Computed values

crystal; space group; case; functional; remark; result
4H-carborundum; -; vacant silicon site next to a substitutional chlorine impurity at the carbon site, on the hexagonal site of C and the quasi-cubic site of Si, net spin 2 μB at charge +1 and 1 μB at charge 0; DFT (r2SCAN); "the spin is unsure; such energies were too low in their lab check"; "vertical emission energy if radiative (electron capture at charge +1) 1.19 eV; vertical photoionization energy (electron release from charge 0) 1.74 eV; vertical emission energy if radiative (hole capture at charge 0) 0.86 eV; vertical photoionization energy (hole release from charge +1) 1.42 eV"
β-gallia; C2/m; vacant gallium site next to a substitutional fluorine impurity at the oxygen site, on the Ga site with 4 O neighbours at a mean 1.84 Å and the O site with 3 Ga neighbours at a mean 1.91 Å, net spin 1 μB at charge -1 and 0 μB at charge -2, in a metastable form at charge -2; HISS; such values missed their lab check; "vertical emission energy if radiative (electron capture at charge -1) 1.05 eV; vertical photoionization energy (electron release from charge -2) 3.88 eV"
diamond cubic Si; Fd-3m; Pt on Si's site next to interstitial F, net spin 1 μB at charge 0 and 0 μB at charge -1, in a metastable form at charge 0; hybrid DFT (HSE06); such energies were too low in their lab check; "vertical emission energy if radiative (electron capture at charge 0) 0.49 eV; vertical photoionization energy (electron release from charge -1) 0.76 eV; vertical emission energy if radiative (hole capture at charge -1) 0.38 eV; vertical photoionization energy (hole release from charge 0) 0.65 eV"
monoclinic hafnium dioxide; P2₁/c; vacant oxygen site next to a substitutional scandium impurity at the hafnium site, on the O site with 3 Hf neighbours at a mean 2.08 Å, net spin 1 μB at charge +2 and 0 μB at charge +1; HISS; such values missed their lab check; vertical emission energy if radiative (electron capture at charge +2) 4.22 eV